Simulation summary

| Crystal | Case | Functional | Remark | Result |
|---|---|---|---|---|
| an O vacancy in amorphous In-Ga-Zn oxide (In:Ga:Zn = 4:2:3) | 168-atom sample no. 4, Fermi level at the conduction band minimum, against ½O2 | r2SCAN | a learned potential made the glass; not checked against measurements | lowest defect formation energy over all sites, charge state +2 1.72 eV; lowest defect formation energy over all sites, charge state 0 2.72 eV |
| amorphous gallium zinc oxide (Ga:Zn = 2:1 in atomic ratio) with interstitial hydrogen | 168-atom supercell, sample 8, EF at the CBM, referenced to ½H2 | DD-PBE0 | a learned potential made the glass; not checked against measurements; includes a lasting rearrangement of the glass | ΔEf of OH adjacent to two trapped electrons at its lowest-energy site (q = -1) -0.57 eV |
| O vacancy in low-density a-InGaZnO4 (density 4.75 g/cm³) | 168-atom supercell, sample 3, EF at the CBM, referenced to ½O2 | r2SCAN | a learned potential made the glass; not checked against measurements | lowest defect formation energy over all sites, charge state +2 2.43 eV; lowest defect formation energy over all sites, charge state 0 2.52 eV |
| an O vacancy in amorphous Ga-Zn oxide (Ga:Zn = 1:5) | mean over samples, Fermi level at the conduction band minimum, against ½O2 | r2SCAN | a learned potential made the glass; not checked against measurements | lowest defect formation energy over all sites, charge state +2 2.50 eV; lowest defect formation energy over all sites, charge state 0 2.86 eV |
| O-site vacancy in amorphous quaternary In–Ga–Zn–O, In:Ga:Zn = 2:1:3 | 162-atom supercell, sample 3, EF at the CBM, referenced to ½O2 | DD-PBE0 | a learned potential made the glass; not checked against measurements | lowest defect formation energy over all sites, charge state 0 2.80 eV |
| amorphous indium gallium oxide (In:Ga = 2:1 in atomic ratio) with interstitial hydrogen | 180-atom supercell, sample 4, EF at the CBM, referenced to ½H2 | DD-PBE0 | a learned potential made the glass; not checked against measurements; includes a lasting rearrangement of the glass | ΔEf of OH adjacent to two trapped electrons at its lowest-energy site (q = -1) -0.11 eV |
| interstitial H in amorphous In-Zn oxide (In:Zn = 2:1) | 168-atom sample no. 6, Fermi level at the conduction band minimum, against ½H2 | DD-PBE0 | a learned potential made the glass; not checked against measurements | lowest defect formation energy over all sites, charge state +1 -0.97 eV; lowest formation energy over sites at charge -1, considering only hydride configurations at -1 0.87 eV |
| interstitial H in amorphous In-Ga oxide (In:Ga = 1:1) | 180-atom sample no. 7, Fermi level at the conduction band minimum, against ½H2 | HSE06 (relaxed in HSE06) | a learned potential made the glass; not checked against measurements; includes a lasting rearrangement of the glass | ΔEf of OH adjacent to two trapped electrons at its lowest-energy site (q = -1) -0.13 eV |
| interstitial H in a non-crystalline In-Ga-Zn mixed oxide (In:Ga:Zn = 2:3:1 by moles of metal) | 174-atom supercell, sample 4, EF at the CBM, referenced to ½H2 | HSE06 (relaxed in HSE06) | a learned potential made the glass; not checked against measurements | lowest defect formation energy over all sites, charge state +1 -1.02 eV; lowest formation energy over sites at charge -1, considering only hydride configurations at -1 0.67 eV |
| amorphous indium zinc oxide (In:Zn = 1:1 in atomic ratio) with interstitial hydrogen | 162-atom supercell, sample 4, EF at the CBM, referenced to ½H2 | r2SCAN | a learned potential made the glass; not checked against measurements; includes a lasting rearrangement of the glass | ΔEf of OH adjacent to two trapped electrons at its lowest-energy site (q = -1) 0.11 eV |
| interstitial H in a non-crystalline In-Ga-Zn mixed oxide (In:Ga:Zn = 4:1:1 by moles of metal) | 174-atom supercell, sample 7, EF at the CBM, referenced to ½H2 | HISS | a learned potential made the glass; not checked against measurements; includes a lasting rearrangement of the glass | ΔEf of OH adjacent to two trapped electrons at its lowest-energy site (q = -1) 0.32 eV |
| oxygen vacancy point defect in non-crystalline In2O3 | 180-atom supercell, sample 3, EF at the CBM, referenced to ½O2 | HSE06 (relaxed in HSE06) | a learned potential made the glass; not checked against measurements | lowest defect formation energy over all sites, charge state +2 1.43 eV; lowest defect formation energy over all sites, charge state 0 2.39 eV |
| V_O in a-In-Zn-O (In:Zn = 1:5) | 150-atom supercell, sample 5, EF at the CBM, referenced to ½O2 | HISS | a learned potential made the glass; not checked against measurements | lowest defect formation energy over all sites, charge state +2 3.12 eV; lowest defect formation energy over all sites, charge state 0 2.66 eV |
| interstitial H in a non-crystalline In-Ga-Zn mixed oxide (In:Ga:Zn = 1:2:1 by moles of metal) | 171-atom supercell, sample 1, EF at the CBM, referenced to ½H2 | r2SCAN | a learned potential made the glass; not checked against measurements; includes a lasting rearrangement of the glass | ΔEf of OH adjacent to two trapped electrons at its lowest-energy site (q = -1) 0.51 eV |
| O-site vacancy in amorphous quaternary In–Ga–Zn–O, In:Ga:Zn = 3:1:2 | 168-atom supercell, sample 7, EF at the CBM, referenced to ½O2 | HSE06 (relaxed in HSE06) | a learned potential made the glass; not checked against measurements | lowest defect formation energy over all sites, charge state +2 1.45 eV; lowest defect formation energy over all sites, charge state 0 2.71 eV |
| interstitial H in a non-crystalline In-Ga-Zn mixed oxide (In:Ga:Zn = 10:1:1 by moles of metal) | 177-atom supercell, sample 2, EF at the CBM, referenced to ½H2 | HSE06 (relaxed in HSE06) | a learned potential made the glass; not checked against measurements; includes a lasting rearrangement of the glass | ΔEf of OH adjacent to two trapped electrons at its lowest-energy site (q = -1) 0.76 eV |
| amorphous indium gallium oxide (In:Ga = 1:2 in atomic ratio) with interstitial hydrogen | 180-atom supercell, sample 5, EF at the CBM, referenced to ½H2 | r2SCAN | a learned potential made the glass; not checked against measurements | lowest defect formation energy over all sites, charge state +1 -0.97 eV; lowest formation energy over sites at charge -1, considering only hydride configurations at -1 0.66 eV |
| an O vacancy in amorphous In-Ga-Zn oxide (In:Ga:Zn = 1:3:6) | 154-atom sample no. 2, Fermi level at the conduction band minimum, against ½O2 | r2SCAN | a learned potential made the glass; not checked against measurements; corrected for the glass's own relaxation | lowest defect formation energy over all sites, charge state +2 2.14 eV |
| interstitial H in amorphous In-Ga oxide (In:Ga = 1:5) | 180-atom sample no. 3, Fermi level at the conduction band minimum, against ½H2 | HSE06 | a learned potential made the glass; not checked against measurements | lowest defect formation energy over all sites, charge state +1 -1.05 eV; lowest formation energy over sites at charge -1, considering only hydride configurations at -1 0.73 eV |
| interstitial H in a non-crystalline In-Ga-Zn mixed oxide (In:Ga:Zn = 1:4:1 by moles of metal) | 174-atom supercell, sample 1, EF at the CBM, referenced to ½H2 | HSE06 (relaxed in HSE06) | a learned potential made the glass; not checked against measurements | lowest defect formation energy over all sites, charge state +1 -0.60 eV; lowest formation energy over sites at charge -1, considering only hydride configurations at -1 -0.08 eV |
| amorphous indium zinc oxide (In:Zn = 1:2 in atomic ratio) with interstitial hydrogen | 156-atom supercell, sample 2, EF at the CBM, referenced to ½H2 | HSE06 | a learned potential made the glass; not checked against measurements | lowest formation energy over sites at charge -1, considering only hydride configurations at -1 0.90 eV; ΔEf of OH adjacent to two trapped electrons at its lowest-energy site (q = -1) 0.15 eV |
| amorphous gallium zinc oxide (Ga:Zn = 1:2 in atomic ratio) with interstitial hydrogen | 156-atom supercell, sample 1, EF at the CBM, referenced to ½H2 | DD-PBE0 | a learned potential made the glass; not checked against measurements | lowest defect formation energy over all sites, charge state +1 0.10 eV; lowest formation energy over sites at charge -1, considering only hydride configurations at -1 -0.42 eV; ΔEf of OH adjacent to two trapped electrons at its lowest-energy site (q = -1) -0.35 eV |
| interstitial H in amorphous In-Zn oxide (In:Zn = 1:3) | 153-atom sample no. 4, Fermi level at the conduction band minimum, against ½H2 | HSE06 | a learned potential made the glass; not checked against measurements; includes a lasting rearrangement of the glass | ΔEf of OH adjacent to two trapped electrons at its lowest-energy site (q = -1) 1.04 eV |
| interstitial H in amorphous In-Ga-Zn oxide (In:Ga:Zn = 1:1:2) | 162-atom sample no. 2, Fermi level at the conduction band minimum, against ½H2 | HISS | a learned potential made the glass; not checked against measurements | lowest defect formation energy over all sites, charge state +1 -0.40 eV; lowest formation energy over sites at charge -1, considering only hydride configurations at -1 -0.20 eV |